PBEsol run on Ge4Te3S in Pm-3m (remark: doubtful: the cell and its end members may not have kept one structure) finished: energy of mixing from GeS and GeTe in the Fm-3m structure = 72.41 meV/atom